•Ga≡N3 defect near the interface of Si₃N₄ on polar-face Al₀.₂₅Ga₀.₇₅N, 0.6 Å into the Al0.25Ga0.75N from interface 1, the metal face, (0001), of Al0.25Ga0.75N against Si3N4, total charge 0, reaction: Ga• + H2 → Ga-H + H | r2SCAN meta-GGA (remark: one path at one site in one model; the released atom ends up bonded, not free; an end point may not be fully relaxed; the path dips below its start; not checked against measurements) | reaction energy, ΔE: 0.25 eV